First-principles data

amorphous In-Zn oxide (In:Zn = 1:5), O atom (bonded to 4 Zn; 3.39 Å from the defect) at an O vacancy (charge 0; the missing O was bonded to 1 In and 3 Zn; nearest metals Zn at 1.7 Å, In at 1.8 Å, Zn at 2.1 Å, Zn at 2.2 Å and Zn at 3.2 Å)
functional: LAK on r2SCAN geometries
remark: such values missed their lab check; a learned potential made the glass; includes a lasting rearrangement of the glass
¹⁷O C_Q: 0.99 MHz

Ga vacancy near the SiO2 interface on both polar faces of Al0.25Ga0.75N, 1.2 Å into Al0.25Ga0.75N from interface 2, N-face Al0.25Ga0.75N (000-1) / SiO2, 4-fold N coordination
functional: DFT-HSE06
remark: one site in one model; the defect moves or rebonds away from this site; not converged with the cell's size; an unsure charge correction; this method missed its lab check
U_eff (q = -2): 0.39 eV

gaseous Fe(C8H18N3)2(tmeda) (C8H18N3 has SMILES CC(C)(C)N=N[N-]C(C)(C)C), from the crystal structure (C2/c, Z = 2, primitive cell)
functional: rev-vdW-DF2
dipole moment: 4.37 D
mean r(Fe–N): 2.313 Å

interfacial N dangling bond backed by two Si and one Ga, with F added, in Si3N4 on the polar faces of Al0.25Ga0.75N, a-Si3N4, 1.1 Å from interface 1 on metal-polar Al0.25Ga0.75N(0001)
functional: DFT-r2SCAN
remark: one site in one model; shallow levels aren't counted; a lower structure may be missing; the passivant doesn't stay bonded at the defect; the defect moves or rebonds away from this site; the carrier is trapped on other atoms nearby
most stable defect charge state with the Fermi energy at the valence-band maximum of Al0.25Ga0.75N: 1 e
equilibrium charge state with EF at the conduction band edge of Al0.25Ga0.75N: -2 e